Computed values

| Formula | Symmetry | Functional | Remark | Mixing energy relative to CaCuO2 and CaCoO2 in the Cmmm structure [meV/atom] |
|---|---|---|---|---|
| orthorhombic Ca2CoCuO4 | No. 65 | DFT (PBEsol) | doubtful: the cell and its end members may not have kept one structure | -3.552 |